DFT results

At the rev-vdW-DF2//r²SCAN+rVV10 level, the reaction NH3(g) → NH2* + H* (dissociative adsorption) at two top atoms that surface each other across a trough (bare Si and bare Si) on otherwise H-terminated Si(110) (1.25 nm² surface cell) (remark: r2SCAN+rVV10 missed its lab check on barriers) shows an activation barrier (from the adsorbed state) of 0.17 eV, a transition-state energy (relative to the separated reactants) of -1.50 eV and a reverse barrier of 0.94 eV.
According to GGA-PBEsol, a monovacancy (VPt) in Pt (space group Fm-3m, cubic) (in the lowest-energy configuration along its migration path) (remark: this method missed its lab check) has a relaxation volume of -6.6 Å³.
At the r²SCAN level, an O atom (bonded to 4 Ga at 1.91 to 2.04 Å) in glassy Ga2O3 (pristine structure from quench run 3) (remark: such values missed their lab check; a learned potential made the glass) shows a quadrupole coupling C_Q of ¹⁷O of 2.23 MHz and a field-gradient asymmetry η of 0.82.
At the RPBE//rev-vdW-DF2 level, the reaction Co(CH2CHCH2)(CO)* → Co(CH2CHCH2)* + CO* on Al/Co-terminated CoAl(110) (remark: the program warned about an electronic state) shows an activation barrier from the adsorbed reactant of 0.05 eV.
According to r²SCAN + T-matrix and Boltzmann transport, a Zn interstitial defect (Zn_i) in wurtzite AlN (space group P63mc, hexagonal) (direction-averaged, at a neutral defect density of 1e20 cm^-3) (remark: this method missed its lab check) has a lattice thermal conductivity at 300 K (free paths limited by boundaries to 20 nm) of 25.1 W/(m K), a lattice thermal conductivity at 300 K (free paths limited by boundaries to 100 nm) of 46.7 W/(m K) and a lattice thermal conductivity at 300 K (free paths limited by boundaries to 1000 nm) of 70.2 W/(m K).
According to r²SCAN+rVV10, the etch step (*O)2SiF2 + HBr(g) → (*O)SiBrF2 + *OH (HBr breaking the Si-O back bond; once the site has reacted with 1 HF) on low-cristobalite SiO2(101) carrying 4.9 single silanol (≡Si–OH) sites per nm² (1.63 nm² surface cell) has a change in the cell's outward dipole (with the products adsorbed, from the surface before the step) of 0.23 e Å.
At the ωB97M-V//ωB97X-D3(BJ) level, Mo(C6H6)(CO)2⁻(g) → Mo(CO)2⁻(g) + C6H6(g) (remark: not checked against measurements) shows a dissociation energy at 0 K of 2.91 eV.
At the GGA-PBEsol level, Rb2Au3 (space group Immm, orthorhombic) (r2SCAN-relaxed structure, a < b < c) shows a product ρλ of resistivity and mean free path (constant mean free path, along a) of 23.3 ×10⁻¹⁶ Ω m², a product ρλ of resistivity and mean free path (constant mean free path, along b) of 22.7 ×10⁻¹⁶ Ω m², a product ρλ of resistivity and mean free path (constant mean free path, along c) of 72.4 ×10⁻¹⁶ Ω m² and a product ρλ of resistivity and mean free path (constant mean free path, from the conductivity's mean over directions) of 29.7 ×10⁻¹⁶ Ω m².
At the r²SCAN + Landauer transport level, the fcc Cu(111) / R-3m CaSi2(11-20) junction (listed from the bottom up, matched at 12:1 surface cells, strained by up to 1.4%, each crystal's close-packed rows turned from the last one's by 1°) (remark: this method missed its lab check on sharp joins of pure metals; an idealized interface; sensitive to the cell, as the crystal has few channels) shows a specific resistance of 5.88 fΩ m², a mean electron reflection probability (incident from the lower Cu) of 90.0 %, a mean electron reflection probability (incident from the upper CaSi2) of 41.1 % and a Landauer conductance per area of 0.1115 ×10¹⁵ S/m².
At the r²SCAN+rVV10 level, wurtzite GaN with Ca on 8.33% of the cation sites and Hf on 8.33% of the cation sites (stress-free, one quasi-random Ga40Ca4Hf4N48 cell) shows an effective coordination number of Ga of 3.9, a mean bond length of Ga of 1.953 Å, an effective coordination number of Ca of 4.0, a mean bond length of Ca of 2.264 Å, an effective coordination number of Hf of 4.1 and a mean bond length of Hf of 2.057 Å.
At the RPBE level, Mo (space group Im-3m, cubic) (tensile axis ∥ [210], all other σ_ij = 0) (remark: the same calculation in r2SCAN missed its lab check) shows an ideal tensile strength (first peak of the true stress) of 23.8 GPa.
According to one-shot HSE06 on r²SCAN+rVV10 orbitals and geometries, a (100) slab in vacuum with 12 cation layers cleaved from bulk rock-salt MgO (space group Fm-3m) (without adsorbed species) (remark: not checked against measurements; the k-mesh can miss a band edge) has an ionisation energy (mean of both faces) of 6.24 eV, an electron affinity (mean of both faces) of 1.15 eV and a calculated band gap (counting any surface states) of 5.09 eV.
According to ωB97M-V//ωB97X-D3(BJ), the gas-phase protolysis Cu(iPr-amd) + HI → CuI + HiPr-amd (HiPr-amd: N,N'-diisopropylacetamidine, iPr-amd: N,N'-diisopropylacetamidinate) (remark: this method missed its lab check on transition metals' reaction enthalpies) has a reaction enthalpy at 298 K of -112.7 kJ/mol, a Gibbs energy of reaction at 100 °C and 1 bar of -118.3 kJ/mol, a Gibbs energy of reaction at 200 °C and 1 bar of -120.0 kJ/mol, a Gibbs energy of reaction at 300 °C and 1 bar of -121.7 kJ/mol and a Gibbs energy of reaction at 400 °C and 1 bar of -123.3 kJ/mol.
According to r²SCAN+rVV10, the reaction [C5H14NSi]* + HfCp2Cl2 → Cl* + [C5H14NSi]Hf(C5H5)2Cl* (HfCp2Cl2 = dichlorobis(cyclopentadienyl)hafnium) at a full inhibitor layer of (dimethylamino)trimethylsilane (bound by SiMe3(NMe2) → SiC5H14N* + ½ H2; 1.9 per nm²) on clean Ru(0001) surface (1.57 nm² supercell) (remark: not checked against measurements; an unconfirmed saddle) has a transition-state energy (relative to the separated reactants) of 0.88 eV and an activation barrier (from the adsorbed state) of 1.46 eV.
At the r²SCAN+rVV10 level, Ru(EtCp)2 adsorbed on bare Ir(111) (coverage 0.98 per nm², intact) (remark: partly dissociated, with a bond stretched by over 18%; at best metastable, as a reacted form is lower in r2SCAN+rVV10) shows a deformation energy of the surface of 0.10 eV, a deformation energy of the adsorbate of 2.05 eV, an interaction energy of the deformed adsorbate and surface of -3.52 eV and a nonlocal dispersion term of the adsorption energy of -1.00 eV.
According to LAK ΔSCF on r²SCAN geometries, a Zn atom (neighbours O at 1.90, 1.98 and 2.04 Å; H at 1.74 Å; nearest metal Ga at 2.85 Å; 1.74 Å from the defect) at an O vacancy holding one H (charge +1; as H on metal; the missing O was bonded to 2 In and 1 Zn; nearest metals Zn at 1.8 Å, In at 2.1 Å, In at 2.1 Å, Ga at 3.3 Å and Zn at 3.5 Å) in a-InGaZnO4 (cooling rate 3 K/ps) (remark: not checked against measurements; a learned potential made the glass; without the cell's charged background, about 0.2 eV higher per unit of positive charge) has a core-level Zn 2p binding-energy shift (relative to its element's mean in the defect-free film) of 0.73 eV.